First-principles data

r2SCAN-L gives Mn2NiMoO6 (R3) (remark: doubtful) a calculated energy gap of 0.00 eV. r2SCAN+D3(BJ)-ATM predicts that W4MoTa3 (No. 65) has a ΔHf of -0.09 eV per atom. PBEsol predicts that MoHfGe (No. 62) (+4.5% isotropic strain within the (100) plane) has a density of states N(E) averaged over approximately EF ± 0.4 eV of 0.515 states/eV per atom, an E_strained − E_unstrained of 61.83 meV per atom and a mean in-plane stress (negative in compression) of 12.26 GPa. PBEsol gives Cr2Ti (No. 227) (-3% isotropic strain within the (001) plane) (remark: without LO-TO splitting) a highest Γ-point phonon frequency of 447 cm-1.